Simulation summary

compound & space group & case & method & density of states within about 0.4 eV of the Fermi level [states/eV per atom] \\
\hline
Sn$_2$InAg & P4/mmm & Pb atom occupying an Ag lattice site ($\mathrm{Pb_{Ag}}$), 1 out of 9 & DFT-r2SCAN & 0.397 \\
Ti$_2$Ba$_2$O$_5$ & P4/mmm & neutral Ti interstitial ($\mathrm{Ti_{i}}$), simulation box of 36 atoms & optB88-vdW & 0.421 \\